[r2SCAN+D3(BJ)+SOC] GePdTi (P63/mmc) (remark: doubtful): DOS within ~0.2 eV of EF = 0.732 states/eV per atom
[HSE06] CuInPtTi (F-43m): DOS within ~0.2 eV of EF = 0.235 states/eV per atom, ⟨vF⟩ = 3.421 10⁵ m/s, arithmetic mean of the Voigt and Reuss shear moduli = 39.78 GPa, Young's modulus E in the Hill approximation = 110.3 GPa, c11 = 176.4 GPa, c12 = 153.5 GPa